Computed values

formula; case; method; remark; Ti 2p3/2 CLS relative to the substrate component [eV]
clean TiN(100) surface; "surface Ti atom (bonded to H and 5 N; 0.1 Å above the adsorbate-free surface's top heavy atom) beside reacted HCl (split into Cl (on Ti) and H (on Ti)), coverage 0.86 per nm²"; PBEsol ΔSCF on r²SCAN+rVV10 geometries; "its lab check passed, but had no case like this; other products may be lower"; 0.14
pristine C54 TiSi₂(001); "surface Ti atom (bonded to 8 Si, and to C of the adsorbate; level with the adsorbate-free surface's top heavy atom) beside reacted SiMe3Cl (split into C3H9Si (on Si and Ti) and Cl (on Ti)), coverage 0.64 per nm²"; RPBE ΔSCF on r²SCAN+rVV10 geometries; "its lab check passed, but had no case like this; the thin slab distorts; the surface is metastable, as it has a lower form; other products may be lower"; 0.53